First-principles data

crystal  symmetry  experimental value  method  result
Hg2 Na1  P6/mmm, No. 191  -  r²SCAN  elastic constant (C11) 55.7 GPa; elastic constant (C12) 31.9 GPa; elastic constant (C13) 13.2 GPa; elastic constant (C33) 41.9 GPa; elastic constant (C44) 8.8 GPa
B2 Cs1 O6 Ta1  Pmn2_1, No. 31  -  r²SCAN  mean Bader basin volume (Cs) 34.3 Å³; mean Bader basin volume (Ta) 9.0 Å³; mean Bader basin volume (B) 1.8 Å³; mean Bader basin volume (O) 16.6 Å³
Al1 F3  P4/mbm, No. 127  Al1 F3 (R-3c): band gap = 11.0 eV (approximate value)  r2SCAN+SOC  r2SCAN gap with the coupling 8.67 eV
Bi2InGaO6  P21/c  -  r²SCAN  mean Bader basin volume (Bi) 16.9 Å³; mean Bader basin volume (In) 11.3 Å³; mean Bader basin volume (Ga) 7.1 Å³; mean Bader basin volume (O) 12.5 Å³
Co1 Hf1 In5  P4/mmm, No. 123  -  r²SCAN  nearest neighbours (Co–In) 2.66 Å; nearest neighbours (In–In) 2.89 Å; nearest neighbours (Hf–In) 3.12 Å
CsCeZn2Br8  R-3  -  r2SCAN+U  quadrupole coupling size (Zn) 12.6 MHz; highest NQR line (Zn) 3.79 MHz
Li2 Nb4 O11  C2/m, No. 12  -  r2SCAN+rVV10 shifted to the HSE06 gap  onset of direct absorption at 1 per μm 4.30 eV; calculated onset above band gap 0.17 eV; onset of direct absorption at 10 per μm 4.94 eV; direct absorption at 589 nm 0.00 per μm; efficiency of an ideal solar cell 0.5 μm thick by direct absorption 0.0 %
Ru2 Sc7 Te2  Imm2, No. 44  -  r²SCAN  bulk modulus 80 GPa